| formula | space group | system | theory | AMSET peak σS² along the most favorable axis divided by σS² along the least favorable axis at equal p-type doping and 300 K | ZT_max (p-type, T = 300 K, κ$_{ph}$ assumed) | valence-band deformation potential [eV] | electronic contribution to the dielectric constant as entered in AMSET |
|---|---|---|---|---|---|---|---|
| GeSeS | I2$_{1}$2$_{1}$2$_{1}$ | temperature: 300, carriers: holes, doping: 19 | DFT (r2SCAN) | 1.7 | 0.24 | 1.3 | 6.2 |